Simulation summary

crystal, space group, theory, remark, heat of formation [eV atom⁻¹]
CaRhPtGa2, P4/nmm, r²SCAN+rVV10, doubtful: it includes the strain energy of another functional's geometry, -0.9